Simulation summary

## AgAlCr4S8 (F-43m)
HSE06 results
calculated direct gap E_g^dir: 2.38 eV
crystallographic density D_x: 3.87 g/cm3
energy above the convex hull of competing phases: -22 meV per atom

## GdNi2B2 (C2/c), transition: Curie
r²SCAN disordered spins results
mean-field T_C from the disordered local moment (DLM) state: 37 K

## AgInI4 (P2/c)
HSE06 results
calculated direct gap E_g^dir: 1.43 eV
calculated band gap with SOC: 1.04 eV

## YAu3Ga2 (C2/m), (20-1) face
r2SCAN results
surface formation energy: 0.86 J/m²

## Sc6AsTe2 (P-62m), no spin
r2SCAN results
enthalpy of formation: -1.00 eV/atom

## FeCoSi (Pnma)
r2SCAN results
net spin moment: 1.14 μB/atom

## LiGdCl4 (I41/a)
r²SCAN+rVV10 results
enthalpy of formation: -2.49 eV/atom

## BiCrTeO6 (P-31c), (0001) face
r2SCAN results
ionization energy: 4.53 eV